First-principles data

interstitial H in a-InGaZnO4 cooled at a rate of 270 K ps⁻¹ by HSE06 (remark: a learned potential made the glass; not checked against measurements; the RPA puts such levels lower in energy; some of its traps are shallow in r2SCAN, and may ionise in a larger cell) → standard deviation of the (+1/-1) charge transition level over sites 0.22 eV, standard deviation of the (+1/-1) charge transition level over sites, after any downhill hop in each charge state 0.21 eV